DFT results

GaN, point defect Mo_Ga, charge +2, spin 1/2, about Cs symmetry, nucleus: Ga with 4 N at 1.92 to 2.03 Å, 3.22 Å from the atom with the most spin, mean of 2 alike; r²SCAN on HSE06 geometries; e²qQ/h for ⁶⁹Ga: 28.4 MHz; Voronoi spin population of the atom: 0.011 electrons